{"compound": "SrCaHgGe", "space_group": "I-4m2", "method": "RPA@r2SCAN", "ΔH_mix relative to Sr2HgGe (Fm-3m) and Ca2HgGe (Fm-3m) [meV per atom]": 6.772}